r²SCAN run on F6 In1 Rb2 Tl1 in R-3, rhombohedral finished: electron occupation of the 5s subshell per indium atom = 0.4, occupied In 5s band centre relative to the VBM = -5.25 eV, electron occupation of the 5p subshell per indium atom = 0.6, occupied In 5p band centre relative to the VBM = -3.53 eV, electron occupation of the 2p subshell per fluorine atom = 5.7, occupied F 2p band centre relative to the VBM = -2.53 eV
r²SCAN run on CoAu2Zn8 in Immm finished: electron occupation of the 3d subshell per cobalt atom = 8.1, occupied Co 3d band centre relative to E_F = -2.16 eV, electron occupation of the 5d subshell per gold atom = 9.8, occupied Au 5d band centre relative to E_F = -5.57 eV, electron occupation of the 3d subshell per zinc atom = 10, occupied Zn 3d band centre relative to E_F = -7.83 eV
r²SCAN run on Ca1 La1 Pt1 Zn1 in Amm2, orthorhombic finished: electron occupation of the 3d subshell per zinc atom = 10, occupied Zn 3d band centre relative to E_F = -7.44 eV
r²SCAN run on Cr4 P3 in C2/m, monoclinic finished: electron occupation of the 3d subshell per chromium atom = 5.1, occupied Cr 3d band centre relative to E_F = -2.54 eV, electron occupation of the 3p subshell per phosphorus atom = 3.8, occupied P 3p band centre relative to E_F = -4.37 eV
r²SCAN run on Ag2InGa in R3m finished: electron occupation of the 4d subshell per silver atom = 9.8, occupied Ag 4d band centre relative to E_F = -5.23 eV, electron occupation of the 5s subshell per indium atom = 1.2, occupied In 5s band centre relative to E_F = -5.61 eV, electron occupation of the 5p subshell per indium atom = 2.2, occupied In 5p band centre relative to E_F = -3.95 eV
r²SCAN run on La6RhIrPt2 in R3 finished: electron occupation of the 5d subshell per lanthanum atom = 2.0, occupied La 5d band centre relative to E_F = -2.33 eV, electron occupation of the 4f subshell per lanthanum atom = 0.2, occupied La 4f band centre relative to E_F = -2.37 eV, electron occupation of the 4d subshell per rhodium atom = 8.4, occupied Rh 4d band centre relative to E_F = -2.57 eV
r²SCAN run on CaCd5O6 in C2/m finished: electron occupation of the 4d subshell per cadmium atom = 9.9, occupied Cd 4d band centre relative to the VBM = -6.72 eV, electron occupation of the 2p subshell per oxygen atom = 5.3, occupied O 2p band centre relative to the VBM = -1.99 eV
r²SCAN run on GdY3(PO4)4 in Cm finished: electron occupation of the 3p subshell per phosphorus atom = 1.0, occupied P 3p band centre relative to the VBM = -5.02 eV, electron occupation of the 2p subshell per oxygen atom = 5.0, occupied O 2p band centre relative to the VBM = -2.59 eV
r²SCAN+rVV10 run on RbTlHg2Cl6 in C2/c finished: electron occupation of the 4p subshell per rubidium atom = 6.0, occupied Rb 4p band centre relative to the VBM = -9.10 eV, electron occupation of the 6s subshell per thallium atom = 1.9, occupied Tl 6s band centre relative to the VBM = -3.16 eV, electron occupation of the 6p subshell per thallium atom = 0.9, electron occupation of the 5d subshell per mercury atom = 9.9
r²SCAN+rVV10 run on Cs3AlTe3 in P21/c finished: electron occupation of the 5p subshell per cesium atom = 6.0, occupied Cs 5p band centre relative to the VBM = -8.38 eV, electron occupation of the 3p subshell per aluminum atom = 1.9, electron occupation of the 5s subshell per tellurium atom = 1.7, occupied Te 5s band centre relative to the VBM = -9.75 eV, electron occupation of the 5p subshell per tellurium atom = 4.9
r²SCAN+rVV10 run on Cs3 Pu2 Sc1 Te6 in C2/m, monoclinic finished: electron occupation of the 5p subshell per cesium atom = 6.0, occupied Cs 5p band centre relative to the VBM = -9.10 eV, electron occupation of the 3d subshell per scandium atom = 1.6, occupied Sc 3d band centre relative to the VBM = -2.04 eV, electron occupation of the 6d subshell per plutonium atom = 2.1, electron occupation of the 5f subshell per plutonium atom = 5.3
r²SCAN run on Zn2Sn2AsP3 in C2 finished: electron occupation of the 3d subshell per zinc atom = 10, occupied Zn 3d band centre relative to the VBM = -6.92 eV, electron occupation of the 5s subshell per tin atom = 1.3, occupied Sn 5s band centre relative to the VBM = -8.33 eV, electron occupation of the 5p subshell per tin atom = 2.2, electron occupation of the 4s subshell per arsenic atom = 1.7